[DFT-r2SCAN] indium zinc oxide (amorphous, 1 In per 5 Zn), O atom (bonded to 1 In and 3 Zn; 2.52 Å from the defect) at an O vacancy holding two H (charge 0; as two H on metals; the missing O was bonded to 3 In; nearest metals In at 2.0 Å, In at 2.3 Å, In at 2.8 Å, Zn at 3.5 Å and Zn at 3.6 Å) (remark: such values missed their lab check; a learned potential made the glass): C_Q(¹⁷O) = -2.20 MHz, η (EFG) = 0.15
[transition-state theory on ωB97M-V//r2SCAN+rVV10] a-Al2O3 with a surface OH coverage of 7.2 per nm², reaction Zr(NMe2)4 → Zr(NMe2)3* + NMe2* (Zr(NMe2)4 = tetrakis(dimethylamido)zirconium), 1.11 nm² cell, gas at 10 Pa (remark: r2SCAN+rVV10 missed its lab check on sticking probabilities; crowded by its periodic images; includes a surface proton's move; one patch of a glass that a learned potential made; other bonds change too; the saddle may be that of another motion; the slab has a lower form; with estimated vibrations): log10[k(250 °C)/s⁻¹] for the adsorbed precursor state reacting = 0.7